Simulation summary

We ran r²SCAN on interstitial B in HfZrO4 (Cmmm) and found that its B–O nearest-neighbour bond length for charge -3 is 1.57 Å, its B–O nearest-neighbour bond length for charge -4 is 1.57 Å and its B–O nearest-neighbour bond length for charge -5 is 1.58 Å.

We ran r²SCAN on the B_Y defect in rhombohedral yttrium oxyfluoride (R3̄m, #166) (remark: this charge state isn't settled) and found that its B–O nearest-neighbour bond length for charge -1 is 1.38 Å, its off-centre displacement of the B atom at charge -1 is 1.20 Å, its B–O nearest-neighbour bond length for charge -2 is 1.33 Å and its off-centre displacement of the B atom at charge -2 is 0.65 Å.

We ran r²SCAN on B at the Zn position in IGZO (R3m, No. 160) and found that its B–O nearest-neighbour bond length for charge +1 is 1.55 Å and its off-centre displacement of the B atom at charge +1 is 0.05 Å.

When the B_Ti defect in tetragonal barium titanate (P4mm, #99) is calculated with r²SCAN (remark: the perfect host is probably unstable at 0 K; this charge state isn't settled), the B–O nearest-neighbour bond length for charge +3 is 1.43 Å, the off-centre displacement of the B atom at charge +3 is 1.03 Å, the B–O nearest-neighbour bond length for charge +2 is 1.44 Å, the off-centre displacement of the B atom at charge +2 is 0.81 Å, the B–O nearest-neighbour bond length for charge -1 is 1.40 Å and the off-centre displacement of the B atom at charge -1 is 0.96 Å.